When CsNaMgPb (Ama2) (under uniaxial strain of +0.75% in the [001] direction) is calculated with r²SCAN, the volume is 41.9 Å³ per atom.
We ran GGA-PBEsol on Zr3Rh2Ga4 (P-6) (at 8 GPa) and found that its volume is 16.0 Å³ per atom.
When IrAlO₄ (P4̄2₁m) is calculated with MACE-MPA-0 (machine-learned potential), the volume is 10.1 Å³ per atom.
We ran LAK on Ge2PbS3 (P-3m1) and found that its volume is 23.4 Å³ per atom.